Task: estimate the rSCAN result for ordered ScAl0.25Ga0.75O3 (#146) (remark: doubtful: it includes the strain energy of another functional's geometry).
Answer: formation energy referenced to the R32 phases of ScGaO3 and ScAlO3 0.217 meV atom⁻¹